Computed values

| Formula | Space group | Case | Method | Remark | Result |
|---|---|---|---|---|---|
| reaction Ru(chd)(CO)3* → Ru(chd)(CO)2* + CO* on Ru(10-15) precovered with 11.8 H per nm² | - | 1.69 nm² cell, chd: 1,3-cyclohexadiene | optB88-vdW//rev-vdW-DF2 | the same calculation in rev-vdW-DF2 missed its lab check on clean surfaces' barriers; an adsorbed state may be short-lived; no saddle, as the path falls straight to the products; the top lies below the separated reactants or products | barrier along the proposed path, relative to the adsorbed reactant -0.11 eV |
| h-boron nitride | #194 | Mg replacing B, spin-polarized, total moment 1 μB at charge state 0 and 0 μB at charge state -1 | DD-r²SCAN | it has rearranged away from the named sites; such values missed their lab check | E$_{em}$^vert (e⁻ capture, initial q = 0) 3.49 eV; E$_{opt}$ (vertical), electron photoionization to the conduction band from charge -1 4.99 eV; E$_{em}$ for hole capture at q = -1 (vertical, if radiative) 1.74 eV; vertical photoionisation energy for hole release from charge state 0 3.25 eV |
| (101) surface of α-cristobalite SiO$_2$ with a single-silanol density of 4.9 nm⁻² | - | In atom (bonded to 3 I, and to O of the surface) of intact adsorbed InI3, surface coverage 0.61 nm⁻² | r²SCAN ΔSCF on r²SCAN+rVV10 geometries | its lab check passed, but had no case like this; its calibration, in a metal, may not carry over | In 3d5/2 binding energy (referenced to the vacuum level of the adsorbate-free surface, calibrated to one measured line) 451.37 eV |
| Ga/P-codoped Hf$_{0.5}$Zr$_{0.5}$O$_2$ in the antipolar Pbca phase, 3.12 cation% Ga and 3.12 cation% P | - | no applied stress, one SQS realization with cell contents Hf$_{15}$Zr$_{15}$GaPO$_{64}$ | PBEsol | not checked against measurements | ΔE vs. Pca2_1 1.8 meV per formula unit |
| amorphous In-Ga-Zn oxide (In:Ga:Zn = 10:1:1) | - | Ga atom (bonded to 4 O; 1.97 Å from the defect) at an O vacancy (charge +2; the missing O was bonded to 3 In and 1 Ga; nearest metals Ga at 2.0 Å, In at 2.3 Å, In at 2.4 Å, In at 2.9 Å and In at 3.5 Å) | HSE06 on r²SCAN geometries | such values missed their lab check; a learned potential made the glass; includes a lasting rearrangement of the glass; the sign means little, as η is near 1 | gallium-71 quadrupolar coupling C_Q -15.2 MHz |
| CH$_3$O* dissociation to CH$_3$* and O* on C54-phase TiSi$_2$(131) with mixed Si/Ti termination (indexed with a < b < c) | - | - | harmonic transition-state theory on RPBE//rev-vdW-DF2 | - | log10(k$_1$/s⁻¹), forward step, T = 200 °C -6.1; log10(k$_1$/s⁻¹), forward step, T = 300 °C -2.9; log10(k$_1$/s⁻¹), forward step, T = 400 °C -0.7; log10 of the reverse reaction rate per site in s⁻¹ at unit coverages and 300 °C -9.1 |
| Si(100)-(2×1), with one Br on each dimer atom | - | etch step (*Si)2SiBr2 + Br(g) → (*Si)SiBr3 + *Si• (Br• breaking the Si-Si back bond; once the site has reacted with 1 Br2), 1.18 nm² cell | HSE06-D3(BJ)//r²SCAN+rVV10 with a ωB97M-V cluster correction | not checked against measurements; includes the strain of a crowded layer; one ligand starts as a bridge to another atom; other bonds change too; without the halogen atom's spin-orbit coupling | reaction energy from the separated reactants to the product -1.36 eV |
| H* on Al/Rh-terminated RhAl(110) with 3.0 CH$_2$CHCH$_2$* per nm² | - | 1.01 nm² surface supercell | RPBE//rev-vdW-DF2 | the same calculation in rev-vdW-DF2 missed its lab check on clean surfaces | formation energy referenced to gas-phase H$_2$ -0.40 eV; adsorption energy relative to that on the clean surface (positive = destabilized) -0.03 eV |
| monoclinic hafnium oxide | - | H–Y defect pair ($\mathrm{H_{i}}$–$\mathrm{Y_{Hf}}$), minimum-energy configuration at every charge state | r2SCAN | not checked against measurements | relaxation volume in charge state 0 7.0 Å3; slope of the defect formation energy versus biaxial strain in the (001) plane (tensile positive) for charge state 0 -169 meV/%; strain derivative of the defect formation energy under uniaxial tension along [100], charge state 0 -49 meV/% |
| C | Fd-3m | Sn on C's site next to interstitial H, net spin 1 μB at charge 0 and 0 μB at charge -1 | HSE06 | the pair isn't bound at some charges | (-/0) defect level above the top of the valence band 3.77 eV; (-/0) defect level below the bottom of the conduction band 1.52 eV |
| conversion of surface-bound (CH3)2NNH2 to surface-bound CH3N(CH2)NH2 and one H adatom on Mo(110) with acac preadsorbed at an areal density of 2.3 nm⁻² | - | 1.75 nm² cell, acac: acetylacetonate | r²SCAN+rVV10//rev-vdW-DF2 | the same calculation in rev-vdW-DF2 missed its lab check on clean surfaces' barriers; the layer has a lower arrangement that the search missed; any barrier to entering the layer is left out | apparent activation barrier, referenced to the gas-phase reactant -0.88 eV |
| amorphous In-Ga-Zn oxide (In:Ga:Zn = 2:1:1) | - | In atom (with a share of the trapped electrons; neighbours O at 2.19, 2.23, 2.25 and 2.26 Å; nearest metal Ga at 2.61 Å; 1.61 Å from the defect) at an O vacancy (charge 0; the missing O was bonded to 1 In and 2 Ga; nearest metals In at 1.6 Å, Ga at 1.7 Å, Ga at 2.2 Å, Zn at 3.4 Å and Zn at 3.5 Å) | r2SCAN | not checked against measurements; a learned potential made the glass; with the core hole its sign may differ | initial-state In 1s core-level binding energy shift relative to the In average in the defect-free film 0.42 eV; initial-state ΔBE(In 1s) vs. the same atom without the defect 0.39 eV |